Relaxed structures from a DFT study of interstitial N near the interface of amorphous Al2O3 on amorphous InGaZnO4

They can include metastable forms and reference structures, such as a clean host or a free molecule. Learned potentials proposed many of the starting structures, and made any amorphous part.

A periodic cell (Al52Ga20In20NO158Zn20, charge +1), relaxed in r2SCAN:
271
Lattice="11 0 0 0 11 0 0 0 25.6374" pbc="T T T"
O 7.575 9.485 0.217
O 0.286 9.927 0.246
Ga 8.31 3.758 0.304
In 2.579 3.949 0.498
Zn 6.975 0.26 0.705
Zn 3.561 0.545 0.691
O 5.712 7.186 0.66
In 9.415 9.102 1.033
Ga 5.698 5.299 1.068
O 8.98 5.335 1.082
In 3.585 7.515 1.08
O 1.402 7.731 1.146
O 5.85 3.237 1.169
In 10.958 6.153 1.166
O 3.845 5.385 1.327
O 9.096 2.667 1.596
Zn 10.997 2.908 1.638
O 3.338 9.837 1.627
O 0.421 0.985 1.741
O 3.098 2.203 1.658
Zn 1.464 9.655 1.846
O 0.938 4.484 2.175
O 5.823 0.301 2.367
O 8.768 10.64 2.413
O 9.629 7.564 2.52
Ga 5.772 2.135 2.567
O 6.393 5.56 2.858
Zn 8.443 5.836 2.927
Ga 10.342 0.325 3.056
O 4.283 7.707 3.086
Ga 2.831 2.029 3.449
Zn 8.842 2.903 3.484
O 0.372 9.752 3.481
In 4.238 9.891 3.525
O 1.016 6.722 3.712
O 7.142 2.138 3.816
O 4.581 2.709 3.891
Zn 4.962 4.719 3.942
Ga 1.313 4.881 3.969
Ga 10.71 8.004 3.957
In 7.343 10.935 4.087
O 2.898 0.394 4.248
O 9.376 4.572 4.226
Zn 2.845 7.124 4.238
O 1.611 3.019 4.35
In 6.024 7.336 4.265
O 10.087 1.491 4.456
O 6.003 9.398 4.47
O 3.187 5.201 4.562
O 7.927 6.915 4.956
Zn 1.546 10.183 5.037
O 2.908 8.834 5.105
O 8.752 10.064 5.399
Ga 5.738 2.461 5.469
O 6.162 4.278 5.524
Zn 0.128 2.959 5.643
O 10.658 8.177 5.761
O 6.58 0.914 5.905
O 0.847 4.921 5.907
In 8.293 5.014 5.917
O 5.034 6.831 6.088
In 9.738 0.55 6.41
In 2.791 4.092 6.383
In 8.654 8.255 6.535
O 4.159 2.4 6.572
Zn 0.291 6.567 6.701
O 0.774 10.763 6.729
In 3.839 8.284 6.902
Zn 2.76 0.939 6.978
O 9.761 2.617 7.022
O 1.525 2.533 7.145
O 4.12 10.401 7.229
Zn 5.678 5.379 7.289
O 9.411 6.327 7.311
O 1.708 7.707 7.599
In 6.329 10.854 7.626
O 7.03 8.851 7.717
O 7.49 4.438 7.758
Ga 0.757 9.308 7.891
O 8.431 0.423 8.08
O 3.984 4.547 8.09
In 8.11 2.564 8.474
Ga 4.385 2.682 8.518
O 6.088 1.928 8.584
O 10.089 9.04 8.682
In 0.263 3.012 8.752
O 3.288 1.16 9.033
Zn 8.655 5.527 8.952
O 4.17 8.332 9.003
Ga 3.845 10.23 9.129
O 5.909 6.102 9.15
O 1.926 9.773 9.334
In 6.326 8.123 9.522
O 9.486 3.813 9.637
Zn 2.158 7.647 9.57
O 10.938 1.162 9.652
O 5.636 10.476 9.732
In 9.37 10.869 9.89
O 1.691 3.846 10.021
Ga 4.534 5.254 10.043
Zn 1.668 0.55 10.089
O 8.32 7.038 10.164
O 4.527 3.372 10.336
O 0.429 6.854 10.336
Ga 9.965 7.907 10.279
Zn 6.104 1.337 10.483
O 8.079 1.467 10.523
O 3.105 6.407 10.702
Ga 2.934 3.013 11.218
O 9.872 9.446 11.346
In 1.139 5.245 11.524
Zn 7.276 5.931 11.611
O 5.925 8.468 11.6
O 2.286 1.372 11.707
In 9.193 2.775 11.656
Ga 4.284 7.481 11.735
O 5.325 5.776 11.752
O 3.409 9.306 11.769
Zn 5.176 10.273 12.115
O 5.279 1.181 12.186
O 0.031 3.352 12.322
O 8.199 4.452 12.357
O 2.806 4.254 12.564
O 10.206 0.799 12.747
Ga 0.933 1.506 12.919
N 7.634 7.334 13.031
O 8.768 7.748 13.105
Ga 10.56 9.896 13.055
O 0.779 8.35 13.275
Ga 2.43 9.292 13.287
Zn 4.425 4.905 13.364
O 0.346 5.592 13.445
O 4.282 7.532 13.577
Ga 5.962 1.984 13.652
O 7.835 2.119 13.71
O 1.368 10.761 13.848
O 5.919 3.799 13.927
Ga 6.081 8.245 13.852
Al 7.765 4.042 14.026
Al 0.059 3.976 14.119
O 6.06 10.067 14.055
O 0.974 2.475 14.403
Al 0.605 6.989 14.413
O 9.547 9.994 14.58
In 9.284 1.098 14.88
O 9.417 3.745 14.858
O 7.469 5.582 15.037
O 3.065 9.204 15.049
O 5.329 1.433 15.343
O 4.177 5.64 15.358
O 2.038 6.699 15.352
Al 3.719 7.478 15.374
O 10.216 7.2 15.46
O 5.74 7.556 15.575
Al 6.13 10.869 15.642
Al 1.901 10.4 15.679
O 3.089 3.374 15.842
Al 5.849 5.693 15.942
Al 9.847 8.921 15.932
O 0.676 4.289 15.986
Al 2.478 5.039 16.008
Al 1.437 2.515 16.114
Al 8.689 6.452 16.058
O 7.769 0.285 16.216
O 2.237 0.965 16.296
Al 4.619 2.734 16.414
O 8.27 8.203 16.412
O 0.448 9.6 16.391
O 10.542 1.87 16.515
Al 9.807 3.555 16.697
O 5.78 4.065 16.799
O 5.542 9.735 16.86
Al 6.616 8.23 17.036
O 8.968 5.125 17.203
O 8.088 2.786 17.258
O 3.831 7.654 17.293
O 6.727 6.319 17.48
Al 7.307 4.313 17.677
O 2.707 10.127 17.672
Al 7.879 1.12 17.787
O 2.458 5.245 17.782
O 4.303 1.89 17.92
Al 4.171 9.279 17.87
O 1.558 2.583 18.047
Al 2.634 1.02 18.147
Al 0.95 9.558 18.123
Al 2.705 6.852 18.399
O 10.345 3.511 18.51
Al 10.888 1.776 18.646
O 1.358 7.926 18.599
O 6.488 0.511 18.683
Al 1.176 4.298 18.668
O 10.209 9.087 18.678
O 0.885 0.209 18.827
O 9.321 0.796 18.757
O 6.801 8.48 18.787
O 0.144 5.733 18.97
Al 7.243 6.754 19.222
Al 9.488 5.017 19.282
O 7.523 4.682 19.396
O 8.97 6.796 19.403
Al 10.697 7.431 19.35
Al 5.111 1.483 19.486
O 4.558 9.306 19.643
Al 9.468 10.31 19.706
Al 6.384 9.958 19.837
O 3.339 0.85 19.886
O 3.487 6.701 19.966
O 1.937 4.22 20.344
O 0.467 1.923 20.445
O 5.968 6.355 20.385
O 5.981 2.772 20.469
O 7.985 10.202 20.564
Al 0.982 0.205 20.733
Al 6.169 4.587 20.817
Al 4.866 7.738 20.77
O 5.551 0.323 20.905
O 2.055 9.747 20.857
O 9.808 4.666 20.998
Al 3.755 10.438 20.974
Al 2.978 5.454 21.098
O 0.108 7.467 21.073
O 10.442 10.406 21.122
Al 1.331 2.988 21.487
O 6.218 8.756 21.483
O 4.406 4.557 21.665
Al 6.601 1.628 21.833
Al 1.668 8.172 21.805
Al 0.085 5.763 21.865
O 3.626 8.258 22.012
O 1.859 6.28 22.178
Al 7.598 9.603 22.179
O 8.265 2.321 22.261
O 7.199 4.839 22.323
Al 8.867 4.164 22.415
O 1.015 0.485 22.548
O 2.726 2.435 22.496
O 0.517 3.989 22.66
O 3.871 10.912 22.785
Al 4.161 3.351 22.934
Al 10.621 10.253 22.898
O 6.991 0.092 23.036
O 9.078 9.074 23.016
O 5.622 2.375 23.144
O 9.81 5.919 23.136
Al 2.486 0.851 23.324
O 0.789 8.877 23.298
O 5.035 6.446 23.6
Al 4.155 7.915 23.643
Al 6.588 5.762 23.715
Al 9.296 7.454 23.777
Al 5.354 10.829 23.77
Al 8.709 1.71 23.883
O 10.012 0.535 24.207
O 9.335 3.526 24.201
O 7.591 7.167 24.197
Al 0.118 3.954 24.338
O 5.367 9.121 24.264
O 4.071 3.472 24.697
O 2.842 8.054 24.778
O 2.161 0.54 24.984
Al 5.723 2.637 25.031
Al 1.059 8.406 25.028
O 6.708 4.612 25.099
O 7.513 1.956 25.192
O 1.011 5.17 25.222
O 10.285 7.672 25.239
Al 6.567 8.22 25.207
O 5.209 0.809 25.257
O 0.611 2.595 25.351
Al 0.457 0.761 25.512

A periodic cell (Al52Ga20In20NO158Zn20, charge +2, net moment 1 μB), relaxed in r2SCAN:
271
Lattice="11 0 0 0 11 0 0 0 25.6374" pbc="T T T"
O 7.571 9.487 0.239
Ga 8.305 3.762 0.313
O 0.283 9.927 0.253
In 2.584 3.957 0.506
Zn 6.951 0.264 0.678
Zn 3.555 0.547 0.686
O 5.705 7.191 0.667
Ga 5.702 5.308 1.083
O 8.977 5.339 1.097
In 3.585 7.517 1.09
In 9.414 9.098 1.05
O 5.863 3.243 1.182
In 10.956 6.151 1.167
O 1.399 7.728 1.156
O 3.848 5.388 1.351
O 9.1 2.671 1.604
Zn 0.004 2.913 1.64
O 3.352 9.834 1.63
O 0.436 0.989 1.749
O 3.115 2.207 1.664
Zn 1.474 9.654 1.841
O 0.947 4.49 2.196
O 5.845 0.3 2.376
O 9.655 7.562 2.546
O 8.806 10.621 2.458
Ga 5.801 2.135 2.577
O 6.408 5.569 2.878
Zn 8.462 5.835 2.943
Ga 10.378 0.324 3.075
O 4.308 7.711 3.107
Ga 2.864 2.029 3.454
Zn 8.863 2.902 3.493
O 0.416 9.755 3.506
In 4.285 9.895 3.513
O 7.165 2.128 3.836
O 1.046 6.727 3.761
O 4.612 2.712 3.911
Zn 4.994 4.716 3.965
Ga 1.357 4.884 3.984
Ga 10.74 8.016 3.976
In 7.374 10.929 4.1
O 9.39 4.568 4.247
O 2.956 0.396 4.254
Zn 2.866 7.148 4.258
In 6.043 7.331 4.299
O 1.67 3.029 4.378
O 10.126 1.495 4.478
O 6.032 9.395 4.495
O 3.231 5.224 4.61
O 7.952 6.917 4.988
Zn 1.609 10.2 5.037
O 2.967 8.843 5.153
O 8.77 10.068 5.441
Ga 5.771 2.452 5.48
O 6.2 4.265 5.554
Zn 0.165 2.955 5.652
O 10.69 8.189 5.792
O 6.609 0.91 5.934
O 0.88 4.905 5.928
In 8.311 5.013 5.935
O 5.136 6.832 6.187
In 9.775 0.555 6.427
In 2.829 4.083 6.405
O 4.204 2.403 6.629
In 8.676 8.256 6.554
Zn 0.323 6.557 6.685
O 0.826 10.773 6.734
In 3.889 8.273 6.939
Zn 2.803 0.925 7.044
O 9.787 2.629 7.043
O 1.57 2.524 7.174
O 9.449 6.329 7.33
O 4.192 10.377 7.317
Zn 5.742 5.362 7.354
O 1.751 7.685 7.599
In 6.371 10.832 7.644
O 7.507 4.472 7.81
O 7.074 8.841 7.786
Ga 0.789 9.289 7.848
O 8.46 0.429 8.099
O 4.047 4.577 8.13
In 8.127 2.568 8.484
O 6.117 1.875 8.646
Ga 4.43 2.664 8.562
O 10.13 9.054 8.681
In 0.285 3.009 8.763
Zn 8.753 5.545 8.973
O 3.348 1.123 9.092
O 4.249 8.274 9.058
Ga 3.89 10.174 9.212
O 1.961 9.73 9.318
O 6.006 6.031 9.429
O 9.501 3.816 9.65
Zn 2.119 7.63 9.567
In 6.358 8.138 9.603
O 10.974 1.15 9.651
O 5.696 10.373 9.876
In 9.402 10.876 9.905
O 1.705 3.859 10.02
Zn 1.688 0.499 10.089
Ga 4.426 5.247 10.051
O 8.312 7.09 10.196
O 0.4 6.836 10.348
Ga 9.98 7.938 10.255
O 4.526 3.384 10.363
Zn 6.166 1.293 10.537
O 8.114 1.47 10.541
O 3.058 6.396 10.68
Ga 2.92 2.983 11.21
Zn 7.054 5.683 11.274
O 9.861 9.442 11.374
In 1.133 5.246 11.558
O 2.275 1.35 11.7
In 9.194 2.794 11.674
O 3.415 9.341 11.728
Ga 4.193 7.443 11.826
O 5.216 5.807 11.895
O 5.903 8.425 11.942
Zn 5.047 10.352 12.142
O 5.249 1.247 12.198
O 0.006 3.41 12.324
O 8.127 4.508 12.282
O 2.761 4.199 12.565
O 10.215 0.822 12.77
Ga 0.966 1.469 12.949
O 8.997 7.429 13.04
Ga 10.61 9.911 13.075
N 7.879 7.211 13.159
O 0.704 8.331 13.345
Ga 2.443 9.098 13.302
Zn 4.308 4.873 13.426
O 0.388 5.608 13.511
O 3.467 7.412 13.49
Ga 5.953 2.035 13.664
O 7.827 2.164 13.659
Ga 6.274 8.439 13.787
O 1.376 10.716 13.805
O 5.912 3.856 13.957
Al 7.761 4.089 13.978
O 6.157 10.209 14.046
Al 0.056 3.983 14.12
O 0.994 2.497 14.388
Al 0.584 6.99 14.52
O 9.476 9.95 14.521
In 9.256 1.091 14.846
O 9.395 3.773 14.819
O 7.487 5.661 14.952
O 3.1 9.26 15.087
O 4.124 5.676 15.341
Al 3.616 7.492 15.346
O 5.673 7.598 15.295
O 5.323 1.483 15.351
O 10.154 7.215 15.522
O 1.941 6.736 15.577
Al 1.891 10.425 15.631
Al 6.129 10.936 15.673
O 3.064 3.401 15.844
Al 5.831 5.687 15.823
Al 9.809 8.96 15.939
O 0.639 4.276 16.014
Al 1.41 2.514 16.114
Al 2.43 5.05 16.062
Al 8.606 6.499 16.127
O 7.78 0.29 16.214
O 2.232 0.976 16.283
O 8.18 8.28 16.321
Al 4.588 2.763 16.422
O 0.425 9.645 16.351
O 10.513 1.868 16.461
Al 9.796 3.555 16.671
O 5.768 4.102 16.752
O 5.496 9.742 16.795
Al 6.532 8.254 16.961
O 8.065 2.759 17.236
O 8.902 5.101 17.171
O 6.707 6.41 17.323
O 3.893 7.651 17.279
Al 7.282 4.261 17.65
O 2.694 10.143 17.684
Al 7.877 1.109 17.793
O 2.476 5.224 17.828
O 4.286 1.919 17.923
Al 4.155 9.294 17.86
O 1.526 2.581 18.045
Al 2.616 1.026 18.148
Al 0.942 9.574 18.088
Al 2.711 6.864 18.372
O 10.305 3.505 18.495
O 1.351 7.933 18.546
O 6.46 0.507 18.649
O 10.191 9.094 18.621
Al 10.869 1.784 18.672
Al 1.153 4.301 18.673
O 6.75 8.495 18.723
O 0.864 0.213 18.824
O 9.311 0.799 18.763
O 0.109 5.734 18.911
Al 9.456 5.031 19.245
Al 7.202 6.775 19.156
O 7.465 4.728 19.335
O 8.938 6.817 19.305
Al 10.689 7.434 19.296
Al 5.099 1.497 19.484
O 4.539 9.323 19.634
Al 9.465 10.298 19.691
Al 6.365 9.956 19.819
O 3.324 0.868 19.885
O 3.45 6.726 19.963
O 5.936 6.375 20.335
O 1.891 4.234 20.353
O 0.449 1.925 20.45
O 5.981 2.79 20.455
O 7.975 10.18 20.533
Al 0.97 0.202 20.731
Al 6.138 4.612 20.806
Al 4.838 7.751 20.761
O 5.549 0.34 20.888
O 2.048 9.751 20.85
O 9.766 4.702 20.966
O 0.097 7.469 21.022
Al 3.743 10.453 20.966
Al 2.947 5.469 21.09
O 10.433 10.395 21.111
Al 1.304 2.994 21.497
O 6.2 8.763 21.461
O 4.381 4.571 21.65
Al 6.594 1.648 21.831
Al 0.056 5.78 21.843
Al 1.652 8.176 21.792
O 3.609 8.259 22.015
O 1.826 6.286 22.177
Al 7.583 9.609 22.161
O 8.259 2.341 22.263
O 7.181 4.861 22.307
Al 8.859 4.191 22.41
O 1.005 0.486 22.542
O 2.701 2.458 22.512
O 0.455 3.989 22.649
O 3.863 10.929 22.774
Al 4.147 3.372 22.936
Al 10.606 10.255 22.893
O 6.976 0.1 23.018
O 9.059 9.082 23.01
O 5.61 2.396 23.138
O 9.784 5.938 23.114
Al 2.474 0.859 23.322
O 0.768 8.87 23.29
O 5.022 6.447 23.602
Al 4.144 7.919 23.645
Al 6.577 5.769 23.716
Al 9.28 7.466 23.78
Al 5.344 10.835 23.761
Al 8.711 1.729 23.884
O 10.006 0.541 24.206
O 9.322 3.544 24.213
O 7.579 7.173 24.204
Al 0.108 3.951 24.342
O 5.362 9.128 24.262
O 4.069 3.487 24.702
O 2.833 8.059 24.785
O 2.154 0.54 24.982
Al 5.723 2.654 25.03
Al 1.051 8.406 25.026
O 6.701 4.616 25.101
O 5.203 0.819 25.25
O 7.508 1.96 25.191
O 1.007 5.164 25.227
O 10.275 7.672 25.243
Al 6.56 8.229 25.214
O 0.603 2.593 25.354
Al 0.451 0.76 25.514

A periodic cell (Al52Ga20In20NO158Zn20, charge +2, net moment 1 μB), relaxed in r2SCAN:
271
Lattice="11 0 0 0 11 0 0 0 25.6374" pbc="T T T"
O 7.577 9.483 0.243
Ga 8.307 3.751 0.333
O 0.285 9.918 0.254
In 2.585 3.953 0.531
Zn 6.971 0.26 0.709
Zn 3.564 0.544 0.713
O 5.708 7.181 0.678
Ga 5.704 5.299 1.099
O 8.983 5.328 1.106
In 3.587 7.512 1.107
In 9.419 9.094 1.058
O 5.867 3.234 1.196
In 10.961 6.144 1.192
O 1.401 7.725 1.169
O 3.851 5.384 1.365
O 9.107 2.656 1.612
O 3.357 9.826 1.643
O 3.12 2.202 1.683
Zn 0.01 2.899 1.66
O 0.437 0.975 1.757
Zn 1.478 9.659 1.845
O 0.955 4.477 2.204
O 5.844 0.294 2.39
O 9.661 7.557 2.545
O 8.797 10.623 2.451
Ga 5.8 2.13 2.593
O 6.414 5.56 2.885
Zn 8.463 5.835 2.951
Ga 10.371 0.315 3.081
O 4.32 7.704 3.114
Ga 2.869 2.023 3.473
Zn 8.869 2.895 3.502
O 0.415 9.752 3.502
In 4.279 9.889 3.532
O 7.171 2.125 3.842
O 1.052 6.714 3.751
O 4.616 2.707 3.927
Zn 5.002 4.714 3.978
Ga 1.362 4.874 3.993
Ga 10.751 8.007 3.971
In 7.372 10.927 4.11
O 9.41 4.562 4.241
O 2.953 0.392 4.273
Zn 2.874 7.133 4.259
In 6.052 7.33 4.307
O 1.662 3.02 4.378
O 10.129 1.49 4.478
O 6.028 9.396 4.516
O 3.236 5.212 4.611
O 7.968 6.916 4.965
Zn 1.598 10.189 5.048
O 2.961 8.836 5.137
O 8.783 10.065 5.426
Ga 5.779 2.456 5.495
O 6.212 4.267 5.557
Zn 0.176 2.953 5.659
O 10.712 8.197 5.778
O 6.626 0.918 5.944
O 0.899 4.907 5.939
In 8.322 5.015 5.92
O 5.129 6.82 6.178
In 9.786 0.546 6.423
In 2.845 4.095 6.424
In 8.702 8.252 6.543
O 4.218 2.416 6.638
Zn 0.362 6.576 6.682
O 0.834 10.777 6.745
In 3.905 8.29 6.92
Zn 2.825 0.931 7.032
O 9.804 2.62 7.043
O 1.588 2.522 7.172
O 9.484 6.323 7.287
O 4.174 10.397 7.296
Zn 5.749 5.368 7.369
O 1.774 7.705 7.603
In 6.38 10.823 7.638
O 7.081 8.819 7.744
O 7.529 4.481 7.797
Ga 0.824 9.304 7.874
O 8.471 0.433 8.092
O 4.051 4.577 8.151
In 8.129 2.571 8.467
Ga 4.441 2.674 8.579
O 6.13 1.908 8.655
O 10.145 9.068 8.652
In 0.304 3.006 8.752
Zn 8.805 5.544 8.928
O 4.25 8.291 9.021
O 3.358 1.137 9.104
Ga 3.917 10.194 9.21
O 5.998 6.025 9.411
O 1.983 9.746 9.353
O 9.519 3.817 9.624
Zn 2.214 7.652 9.573
In 6.368 8.153 9.581
O 10.984 1.177 9.697
O 5.743 10.4 9.757
In 9.415 10.885 9.888
O 1.704 3.876 10.02
Zn 1.707 0.516 10.101
Ga 4.433 5.249 10.087
O 8.364 7.07 10.11
Ga 10.012 7.937 10.212
O 0.453 6.865 10.315
O 4.525 3.376 10.393
Zn 6.165 1.248 10.528
O 8.128 1.469 10.55
O 3.115 6.431 10.729
Zn 7.056 5.675 11.145
Ga 2.904 2.994 11.211
O 9.922 9.451 11.333
In 1.203 5.313 11.534
In 9.209 2.839 11.61
O 2.264 1.369 11.723
O 6.076 8.363 11.748
O 3.578 9.349 11.778
O 5.258 5.772 11.917
Ga 4.347 7.447 11.911
O 5.389 1.071 12.244
O 8.043 4.482 12.21
O 10.978 3.445 12.339
Zn 5.325 10.156 12.303
O 2.742 4.204 12.569
O 10.198 0.822 12.8
O 8.651 7.184 12.753
N 7.989 8.12 12.908
Ga 0.946 1.5 12.959
Ga 10.648 9.919 13.027
O 0.747 8.363 13.294
Ga 2.513 9.12 13.277
Zn 4.285 4.882 13.433
O 0.46 5.651 13.488
O 3.442 7.388 13.498
Ga 5.958 1.954 13.701
O 7.854 2.247 13.794
O 1.363 10.732 13.802
O 5.811 3.762 13.885
Al 7.599 4.11 13.883
Al 0.083 4.043 14.098
O 6.228 10.2 14.2
O 0.999 2.555 14.377
O 9.435 9.858 14.437
Al 0.645 7.046 14.467
Ga 6.92 8.576 14.512
In 9.207 0.99 14.817
O 9.374 4.223 14.793
O 7.327 5.638 14.907
O 3.078 9.273 15.094
Al 3.628 7.51 15.341
O 5.288 1.476 15.402
O 4.094 5.675 15.362
O 10.09 7.19 15.373
O 5.63 7.599 15.416
Al 8.959 5.842 15.588
O 1.921 6.768 15.608
Al 1.836 10.413 15.617
Al 6.091 10.966 15.819
O 3.021 3.401 15.887
Al 5.782 5.74 15.911
Al 9.732 8.892 15.898
O 0.611 4.299 16.04
Al 1.364 2.532 16.112
Al 2.415 5.069 16.08
O 7.975 8.464 16.102
O 7.775 0.318 16.267
O 2.128 0.966 16.299
O 10.409 1.916 16.312
O 0.346 9.607 16.329
Al 4.556 2.777 16.445
Al 9.729 3.504 16.778
O 5.734 4.101 16.762
O 5.477 9.728 16.901
Al 6.487 8.176 17.087
O 8.883 5.109 17.173
O 8.022 2.807 17.277
O 3.851 7.655 17.312
O 6.588 6.362 17.474
Al 7.233 4.348 17.673
O 2.63 10.134 17.684
Al 7.875 1.151 17.833
O 2.458 5.226 17.85
O 4.236 1.904 17.935
Al 4.091 9.292 17.891
O 1.457 2.564 18.067
Al 0.877 9.561 18.08
Al 2.569 1.01 18.154
Al 2.679 6.867 18.397
O 10.263 3.472 18.549
O 1.305 7.928 18.557
O 10.133 9.074 18.625
O 6.45 0.532 18.662
Al 1.146 4.303 18.689
O 9.312 0.819 18.794
Al 10.867 1.787 18.826
O 6.829 8.495 18.789
O 0.824 0.193 18.862
O 0.079 5.71 18.92
Al 7.21 6.753 19.225
Al 9.436 5.016 19.319
Al 10.663 7.414 19.328
O 7.479 4.711 19.384
O 8.936 6.79 19.421
Al 5.069 1.494 19.497
O 4.54 9.308 19.646
Al 9.451 10.296 19.713
Al 6.364 9.96 19.841
O 3.292 0.843 19.896
O 3.434 6.726 19.983
O 1.89 4.224 20.367
O 5.928 6.361 20.388
O 0.462 1.902 20.532
O 5.959 2.781 20.472
O 7.965 10.23 20.569
Al 0.986 0.162 20.771
Al 6.128 4.596 20.841
Al 4.836 7.743 20.786
O 5.525 0.333 20.895
O 2.058 9.719 20.869
O 9.792 4.654 21.015
O 0.113 7.44 21.043
Al 3.746 10.438 20.989
Al 2.948 5.462 21.109
O 10.436 10.369 21.126
Al 1.329 2.998 21.538
O 6.202 8.767 21.471
O 4.371 4.555 21.672
Al 6.582 1.634 21.849
Al 1.66 8.152 21.817
Al 0.068 5.761 21.888
O 3.618 8.246 22.04
O 1.84 6.274 22.209
Al 7.579 9.609 22.182
O 8.25 2.327 22.278
O 7.178 4.846 22.332
Al 8.848 4.173 22.442
O 2.713 2.43 22.532
O 1.017 0.436 22.576
O 0.5 3.998 22.689
O 3.868 10.91 22.796
Al 10.604 10.23 22.917
O 6.963 0.093 23.034
Al 4.146 3.362 22.964
O 9.055 9.071 23.024
O 9.782 5.925 23.139
O 5.611 2.392 23.157
O 0.762 8.839 23.306
Al 2.481 0.836 23.35
O 5.02 6.427 23.617
Al 6.577 5.76 23.74
Al 4.148 7.901 23.669
Al 9.28 7.455 23.799
Al 5.342 10.819 23.791
Al 8.71 1.716 23.898
O 10.004 0.529 24.215
O 9.328 3.529 24.22
O 7.578 7.165 24.218
O 5.365 9.112 24.28
Al 0.111 3.946 24.371
O 4.068 3.477 24.726
O 2.835 8.05 24.801
O 2.162 0.533 25.01
Al 1.051 8.389 25.044
Al 5.724 2.642 25.05
O 6.706 4.605 25.118
O 7.511 1.951 25.206
O 1.008 5.162 25.249
Al 6.566 8.221 25.234
O 5.207 0.81 25.271
O 10.274 7.662 25.259
O 0.604 2.583 25.368
Al 0.454 0.752 25.527
